First-principles data

rev-vdW-DF2 gives Si in place of one Ti atom 1.0 Å below the Si-terminated C49-TiSi2(021) surface (axes a < c < b) (remark: the real surface would probably be partly covered by its own adatoms) a Δz of Si from the topmost clean-surface atoms (positive outward) of -0.67 angstrom, a Si off-centering distance of 0.78 angstrom, a shortest distance from the Si atom to another Si atom of 2.36 angstrom, an atoms-in-molecules (AIM) charge of silicon of -0.10 e and a greatest distance moved by a host atom of 0.53 angstrom. rev-vdW-DF2 gives Si in place of one Sc atom 4.9 Å below the Al/Sc-terminated Al3Sc(111) surface a Δz of Si from the topmost clean-surface atoms (positive outward) of -4.52 angstrom, a Si off-centering distance of 0.41 angstrom, a nearest-neighbor Si–Al distance of 2.61 angstrom, an atoms-in-molecules (AIM) charge of silicon of -1.25 e and a greatest distance moved by a host atom of 0.08 angstrom. rev-vdW-DF2 predicts that substitutional Si at a lattice site 0.8 Å below the stepped Ru(10-15) surface has a Δz of Si from the topmost clean-surface atoms (positive outward) of -0.76 angstrom, a Si off-centering distance of 0.11 angstrom, a nearest-neighbor Si–Ru distance of 2.56 angstrom, an atoms-in-molecules (AIM) charge of silicon of 0.34 e and a greatest distance moved by a host atom of 0.12 angstrom. rev-vdW-DF2 predicts that Si in place of one Ni atom in the top plane of the ferromagnetic Ni(111) surface has a Δz of Si from the topmost clean-surface atoms (positive outward) of -0.04 angstrom, a Si off-centering distance of 0.04 angstrom, a nearest-neighbor Si–Ni distance of 2.42 angstrom, an atoms-in-molecules (AIM) charge of silicon of 0.33 e, a change in the slab's magnetic moment of -2.3 μB and a greatest distance moved by a host atom of 0.02 angstrom. rev-vdW-DF2 gives the Al-terminated NiAl(100) slab with one Si atom substituted for Al in its uppermost atomic plane a Δz of Si from the topmost clean-surface atoms (positive outward) of -0.04 angstrom, a Si off-centering distance of 0.04 angstrom, a nearest-neighbor Si–Ni distance of 2.42 angstrom, a nearest-neighbor Si–Al distance of 2.82 angstrom, an atoms-in-molecules (AIM) charge of silicon of -0.27 e and a greatest distance moved by a host atom of 0.04 angstrom. rev-vdW-DF2 gives Si_Nb in Nb(110) (site depth 4.6 Å) a Δz of Si from the topmost clean-surface atoms (positive outward) of -4.59 angstrom, a Si off-centering distance of 0.01 angstrom, a nearest-neighbor Si–Nb distance of 2.82 angstrom, an atoms-in-molecules (AIM) charge of silicon of -0.96 e and a greatest distance moved by a host atom of 0.08 angstrom. rev-vdW-DF2 gives atomic Si on the stepped Ir(211) surface (1.4 Si atoms/nm², most stable site) a Δz of Si from the topmost clean-surface atoms (positive outward) of 0.56 angstrom, a nearest-neighbor Si–Ir distance of 2.44 angstrom and an atoms-in-molecules (AIM) charge of silicon of 0.79 e. rev-vdW-DF2 gives substitutional Si at the Ru site 1.3 Å below the Al-terminated RuAl(100) surface a Δz of Si from the topmost clean-surface atoms (positive outward) of -1.64 angstrom, a Si off-centering distance of 0.39 angstrom, a nearest-neighbor Si–Ru distance of 2.49 angstrom, a nearest-neighbor Si–Al distance of 2.59 angstrom, an atoms-in-molecules (AIM) charge of silicon of -0.80 e and a greatest distance moved by a host atom of 0.17 angstrom. rev-vdW-DF2 gives Si_Pt in Pt(111) (site depth 4.6 Å) a Δz of Si from the topmost clean-surface atoms (positive outward) of -4.49 angstrom, a Si off-centering distance of 0.09 angstrom, a nearest-neighbor Si–Pt distance of 2.63 angstrom, an atoms-in-molecules (AIM) charge of silicon of 1.04 e and a greatest distance moved by a host atom of 0.10 angstrom. rev-vdW-DF2 gives the transition state for diffusion of Si into the Al-terminated Al3Ta(110) surface (1.4 Si atoms/nm², between its most stable site on the surface and that 2.15 to 5 Å deep) (remark: the saddle leads to a state with a displaced host atom) a Δz of Si from the topmost clean-surface atoms (positive outward) of -3.54 angstrom, a nearest-neighbor Si–Al distance of 2.33 angstrom, a nearest-neighbor Si–Ta distance of 2.67 angstrom and an atoms-in-molecules (AIM) charge of silicon of -2.35 e. rev-vdW-DF2 gives one silicon atom incorporated at the tantalum lattice site 1.2 Å below the TaSi2 (10-12) surface terminated by silicon (Si moves off-site on relaxation) a Δz of Si from the topmost clean-surface atoms (positive outward) of 0.04 angstrom, a Si off-centering distance of 2.13 angstrom, a shortest distance from the Si atom to another Si atom of 2.30 angstrom, a nearest-neighbor Si–Ta distance of 2.57 angstrom, an atoms-in-molecules (AIM) charge of silicon of -0.12 e and a greatest distance moved by a host atom of 1.08 angstrom. rev-vdW-DF2 predicts that Si_Cu in Cu(100) (site depth 5.4 Å) has a Δz of Si from the topmost clean-surface atoms (positive outward) of -5.35 angstrom, a Si off-centering distance of 0.01 angstrom, a nearest-neighbor Si–Cu distance of 2.55 angstrom, an atoms-in-molecules (AIM) charge of silicon of 0.14 e and a greatest distance moved by a host atom of 0.05 angstrom. rev-vdW-DF2 predicts that Si in place of one Mo atom 2.5 Å below the Mo(111) surface (remark: run without spin, though it may be magnetic) has a Δz of Si from the topmost clean-surface atoms (positive outward) of -2.55 angstrom, a Si off-centering distance of 0.10 angstrom, a nearest-neighbor Si–Mo distance of 2.47 angstrom, an atoms-in-molecules (AIM) charge of silicon of -0.27 e and a greatest distance moved by a host atom of 0.08 angstrom. rev-vdW-DF2 predicts that one silicon atom incorporated at the iridium lattice site 0.8 Å below the IrSi (011) surface terminated by silicon (indexed with b < a < c) (remark: metastable, as the impurity lies lower away from the site) has a Δz of Si from the topmost clean-surface atoms (positive outward) of -0.86 angstrom, a Si off-centering distance of 0.45 angstrom, a shortest distance from the Si atom to another Si atom of 2.45 angstrom, a nearest-neighbor Si–Ir distance of 2.61 angstrom, an atoms-in-molecules (AIM) charge of silicon of 0.45 e and a greatest distance moved by a host atom of 0.54 angstrom. rev-vdW-DF2 gives Si_Co in CoSi2(110) (Co/Si termination, site depth 3.8 Å) a Δz of Si from the topmost clean-surface atoms (positive outward) of -3.69 angstrom, a Si off-centering distance of 0.10 angstrom, a shortest distance from the Si atom to another Si atom of 2.47 angstrom, an atoms-in-molecules (AIM) charge of silicon of -0.60 e and a greatest distance moved by a host atom of 0.29 angstrom. rev-vdW-DF2 gives Si in place of one Al atom 4.7 Å below the Al(111) surface a Δz of Si from the topmost clean-surface atoms (positive outward) of -4.62 angstrom, a Si off-centering distance of 0.08 angstrom, a nearest-neighbor Si–Al distance of 2.74 angstrom, an atoms-in-molecules (AIM) charge of silicon of -1.29 e and a greatest distance moved by a host atom of 0.05 angstrom.